Calculated properties

- Pca2₁ Hf0.5Zr0.5O2 with Ge on 3.12% and Ce on 3.12% of the cation sites, fully relaxed, one Hf15Zr15GeCeO64 SQS, uniform switching through the tetragonal P4_2/nmc structure: r2SCAN+rVV10 average anion displacement relative to the cations 0.524 Å, mean effective charge of an anion over its switching displacement -1.94 e